Calculated properties

1. Ge at the coincidence interface of Ru(0001) with O-terminated α-quartz SiO2(0001), one solute atom per 0.82 nm², matched at 13:4 surface cells, rotated by 13.9°, SiO2 strained by -0.9% and -0.9%: r²SCAN (remark: not checked against measurements; an idealized interface, with no sites tried inside the SiO2; the fracture surfaces are metastable; the bare oxygen-rich face may have a lower form) free-surface segregation energy in ruthenium, solute on the Ru fracture surface, referenced to a bulk substitutional site (negative if bound) -1.70 eV
2. Mg solute at the (11-23)[1-100] symmetrical tilt grain boundary in hcp Ru, Γ = 1/0.83 atoms/nm²: r²SCAN (remark: not checked against measurements; the host has moments that may be an artifact) surface binding energy of the solute relative to a substitutional site in bulk Ru, negative for binding, at the most stable site on either fracture surface -2.43 eV
3. Ni segregant at the N-terminated Ru(0001)/TiN(111) coincidence interface, 1 solute per 1.01 nm², 16:13 surface unit cell match, twist angle 13.9°, TiN strain 0.3% and 0.3%: r²SCAN (remark: not checked against measurements; an idealized interface, with no sites tried inside the TiN) surface segregation energy E_seg^surf relative to substitution in bulk Ru, solute on the TiN fracture surface (negative if bound) -0.52 eV
4. Mg at the coincidence boundary between Ru (0001) and 3C-SiC (111) terminated by Si, 1 solute per 0.76 nm², 4:3 surface unit cell match, twist angle 30°, SiC strain 1.4% and 1.4%: r²SCAN (remark: not checked against measurements; an idealized interface, with no sites tried inside the SiC) free-surface segregation energy in ruthenium, solute on the Ru fracture surface, referenced to a bulk substitutional site (negative if bound) -1.73 eV